CeCo3B2 (P6/mmm) was studied in r²SCAN, where its formation energy equals -0.39 eV per atom.
Within r2SCAN+U, triplite-type Co2(PO4)F (C2/c) is found to have a formation energy of -2.12 eV per atom.
Cu2GeSeS2 (Cc) was studied in r²SCAN, where its formation energy equals -0.38 eV per atom.
Mg2Al2Po5 (P-3m1) was studied in r2SCAN+rVV10, where its formation energy equals -0.45 eV per atom.
Within r2SCAN+D4, PrIrCl (R-3m) is found to have a formation energy of -1.59 eV per atom.
Within r²SCAN, Mo2Cr3C2 (C2/m) is found to have a formation energy of 0.05 eV per atom.
MgGa(HAsO4)(AsO4)·2H2O (P2_1) was studied in r2SCAN+rVV10, where its formation energy equals -1.57 eV per atom.
Within r²SCAN, Th2S3-type Ti2O3 (Pnma) is found to have a formation energy of -3.18 eV per atom. In experiments on Ti2O3 (corundum, R-3c), the formation enthalpy is -1537 kJ/mol.
HfFe6Ge6 (P6/mmm) was studied in r²SCAN, where its formation energy equals -0.17 eV per atom.
Within r²SCAN, Fe3InSn2 (P6/mmm) is found to have a formation energy of 0.05 eV per atom.
Within r²SCAN, Ti3Al2O (P4_132) is found to have a formation energy of -1.29 eV per atom.
Hf2Zr2O (P-3m1) was studied in r2SCAN+rVV10, where its formation energy equals -1.07 eV per atom.
Heusler Ru2MnSn was studied in r²SCAN, where its formation energy equals -0.22 eV per atom.
Within r²SCAN, Pd4Cu5Al (P4/mmm) is found to have a formation energy of -0.31 eV per atom.
Within vdW-DF-cx, Sr2Bi2Se5 (P-3m1) is found to have a formation energy of -1.13 eV per atom.
Within r2SCAN+rVV10, β-cadmium hydroxide is found to have a formation energy of -1.19 eV per atom. In the lab, Cd(OH)2 (P-3m1) shows a formation enthalpy of -560.7 kJ/mol, or -1.162 eV/atom (298 K, precipitate).
Re2Al (I4/mmm) was studied in PBEsol, where its formation energy equals -0.25 eV per atom.
Zr2TaC3 (Pnma) was studied in r²SCAN, where its formation energy equals -0.92 eV per atom.
Within r²SCAN, Y2MgIr2 (Immm) is found to have a formation energy of -0.81 eV per atom.
Within r²SCAN, Na2ZnSe2 (Ibam) is found to have a formation energy of -1.11 eV per atom.
Within r²SCAN, Tm2Mn2Co15 (R-3m) is found to have a formation energy of -0.13 eV per atom.
MnPtBe2 (Fm-3m) was studied in r²SCAN, where its formation energy equals -0.57 eV per atom.
Within r²SCAN, Er6Ni12Al18N (Amm2) (without spin polarization) is found to have a formation energy of -0.69 eV per atom.
Within HSE06, TiSnO4 (I41md) is found to have a formation energy of -2.39 eV per atom.